Computed values

r2SCAN meta-GGA gives Cr5ZnN2 (C2/m, #12) a net magnetic moment μ of 0.00 Bohr magnetons per atom. r2SCAN meta-GGA predicts that MgGaCl3 (R3c, #161) has a net magnetic moment μ of 0.00 Bohr magnetons per atom. r2SCAN meta-GGA gives Ca2Lu3Co5C5 (P42, #77) a net magnetic moment μ of 0.00 Bohr magnetons per atom. r2SCAN meta-GGA gives NiTi2NbN4 (Cm) a net magnetic moment μ of 0.12 Bohr magnetons per atom.